DFT results

Compound; Symmetry; System; Functional; Remark; Result
TiVI6; P-31m; -0.5% uniaxial strain along [0001]; PBE+D3(BJ); -; magnetic moment per atom 0.32 μB/atom
trigonal ordered Mg0.5Zn0.5Se; No. 156; +2.25% uniaxial deformation along [0001], cell otherwise fixed; HSE06@PBE; -; computed smallest valence-to-conduction band gap at the same k-point 2.540 eV
tetragonal AsCsMn; No. 129; -; DFT-PBEsol; -; volume 34.8 Å3/atom
tetragonal NbO6ScSr2; No. 123; -; DFT-PBEsol; doubtful; hole effective mass m_h* harmonically averaged over directions 1.426 m_0
orthorhombic IrNiSi2Ti2; No. 31; +1.5% isotropic strain within the (100) plane; DFT (r2SCAN); -; "density of electronic states g(E) within roughly 0.4 eV on either side of the Fermi level 0.608 states/eV per atom; strain energy 5.670 meV/atom; mean in-plane stress (negative in compression) 4.434 GPa"
tetragonal In2LiMg2Ni3; No. 115; -; MACE-MPA-0 (machine-learned potential); -; volume 15.4 Å3/atom
1T-PtTe2; -; -; PBE+D3(BJ); without LO-TO splitting; highest-frequency Γ mode without LO–TO splitting 170 cm-1
Na3ScF6; P21/c; -; DFT-PBEsol; -; "shortest Sc–X distance (X in the first shell) 2.007 Å; longest Sc bond length in the first coordination shell 2.023 Å"